compound, space group, case, method, remark, result
Ga4Au3Ba2Ge, "C222, no. 21", "Si_Ga (site 2 of 3), 1 in 12", DFT (PBEsol), -, substitution energy 0.16 eV
wolframite-type iron vanadate, -, -, PBEsol+DMFT, not the ground state, largest lasting magnetic moment of any d shell in the paramagnetic regime 4.598 μ_B; largest instantaneous d-shell moment m_inst 4.641 μ_B
Pt3SrP, "C2/m, no. 12", "La_Sr, 1 in 6", HSE12s, "doubtful: the cells may differ in a second way, such as a distortion that only some of them made, so their differences needn't come from the stated change", electronic DOS in a window of about ±0.4 eV centered on the Fermi energy 0.264 states/eV per atom
Na3AgAl2B2S8, C2, -, DSH, -, calculated VBM–CBM gap 4.49 eV